Computed values

melt-quenched amorphous InGaZnO4 (quench rate 270 K/ps), In atom (neighbours O at 2.05, 2.10, 2.10, 2.18 and 2.35 Å; H at 2.30 Å; nearest metal Zn at 3.15 Å; 2.3 Å from the defect) at interstitial H (charge 0; as H on metal; nearest metals Zn at 1.8 Å, Zn at 2.0 Å, In at 2.3 Å, Ga at 2.7 Å and Ga at 3.1 Å) | DFT-r2SCAN (remark: a learned potential made the glass; this method's Ga and In couplings were 30 to 70% too small in two measured radicals; the isotropic part lacks core polarization; this form is never the stable one in HSE06) | isotropic ¹¹⁵In HFCC: -96.0 MHz | smallest-magnitude eigenvalue of the In-115 hyperfine matrix: -93.0 MHz | principal ¹¹⁵In hyperfine coupling constant of intermediate magnitude: -95.0 MHz | principal hyperfine parameter A_ii of ¹¹⁵In (largest in magnitude): -100 MHz